DFT results

transition-state theory on r²SCAN+rVV10 gives the reaction HfCp(NMe2)3 → C11H22HfN3* + H* (by C-H scission; HfCp(NMe2)3 = (cyclopentadienyl)tris(dimethylamido)hafnium) at a full inhibitor layer of butyl(dimethylamino)dimethylsilane (bound by SiMe2(nBu)(NMe2) → SiC8H20N* + ½ H2; 1.3 per nm²), less one molecule per cell, on bare Cu(111) surface (1.48 nm² supercell, gas pressure 10 Pa) (remark: not checked against measurements; with estimated vibrations) a k_B T² d ln k/dT for the reaction from the adsorbed state at 250 °C of 0.47 eV, a log10 A (s⁻¹), reaction from the adsorbed state, 250 °C of 12.7, a log10 of the forward rate constant from the adsorbed state (s⁻¹) at 250 °C of 8.2, a log k_b (base 10, backward reaction, s⁻¹) at 250 °C of 10.7 and a log10 of the reactive sticking probability at 250 °C of -0.2.
transition-state theory on r²SCAN+rVV10 gives the reaction N-H* + MoCl5 → N-MoCl4* + HCl on NH₂-terminated α-cristobalite SiO₂(101) (4.9 NH₂/nm²) (1.63 nm² supercell, gas pressure 10 Pa) (remark: this method missed its lab check on sticking probabilities; the slab has a lower form; the surface is metastable, as it has a lower form) a k_B T² d ln k/dT for the reaction from the adsorbed state at 250 °C of 0.45 eV, a log10 A (s⁻¹), reaction from the adsorbed state, 250 °C of 12.3, a log10 of the forward rate constant from the adsorbed state (s⁻¹) at 250 °C of 8.0 and a log10 of the reactive sticking probability at 250 °C of 0.0.